{"compound": "unsupported 6-cation-layer Hf0.5Zr0.5O2 (001) slab cleaved from the antipolar Pbca phase", "system": "indices based on a 10.0 × 5.2 × 5.1 Å cell, Hf/Zr alternating planes, bare surfaces, 2 La at Hf sites with 1 V_O per 53 Å² cell, dopants in the central layers", "method": "r²SCAN on r²SCAN+rVV10 geometries", "remark": "not checked against measurements; the doped film is only metastable", "energy of solution of lanthanum from hexagonal La2O3, forming monoclinic HfO2 [eV per La]": 0.410, "doping-induced change in vacuum-level offset (absolute value) [eV]": 0.55}
{"compound": "vacuum-separated ZrO2 (101) slab containing 6 cation planes and constructed from the tetragonal structure (space group P42/nmc)", "system": "Miller indices w.r.t. a = 3.6, b = 3.6, c = 5.2 Å, 1 by 2 supercell, clean, 1 V_O and 2 La_Zr per 91 Å², dopants in the middle of the film", "method": "one-shot HSE06 on r²SCAN+rVV10 orbitals and geometries", "remark": "not checked against measurements; the doped film is only metastable", "energy of solution of lanthanum from hexagonal La2O3, forming monoclinic ZrO2 [eV per La]": 0.223}